Computed values

the study of adsorption in HSE06 (starting from r2SCAN's structures) predicts that a (10-10) slab of Ti3InN2 in P63/mmc, No. 194 has an energy of hydrogen adsorption with the Heyd–Scuseria–Ernzerhof (HSE06) functional of -0.55 eV, an OH adsorption energy (HSE06) of -1.493 eV and a HSE06-calculated ΔE_H* − ΔE_OH* of 0.94 eV.

r²SCAN gives a (10-11) slab of PbAgEr in P-62m, No. 189 a surface energy σ of 1.0 J/m^2.